crystal	system	theory	remark	quadrupole coupling C_Q of ¹¹⁵In [MHz]	field-gradient asymmetry η
amorphous InGaZnO4 quenched at 270 K/ps	In atom (with a share of the trapped electrons; neighbours O at 2.08, 2.13 and 2.29 Å; nearest metal In at 3.08 Å; 1.74 Å from the defect) at an O vacancy (charge 0; the missing O was bonded to 2 In and 1 Ga; nearest metals In at 1.7 Å, In at 2.1 Å, Ga at 2.4 Å, Ga at 3.1 Å and Ga at 3.4 Å)	r²SCAN	such values missed their lab check, which had only other elements; a learned potential made the glass; the structure isn't a minimum in HSE06	253	0.79